Calculated properties

1. methylated amorphous SiO2 as a model for SiOCH, with 2.8 Si–CH3 nm⁻² and 1.4 OH nm⁻², triethylaluminium adsorbed on a full inhibitor layer of (dimethylamino)trimethylsilane (bound by SiMe3(NMe2) + H* → SiC3H9* + C2H7N; 0.7 per nm²), in-plane cell area 1.45 nm², pressure of the gas 10 Pa: transition-state theory on r2SCAN+rVV10 (remark: not checked against measurements; one patch of a glass that a learned potential made; the slab may have a lower form; with estimated vibrations) log10 of the equilibrium fractional coverage by the intact molecule, ignoring reactions (250 °C) -7.7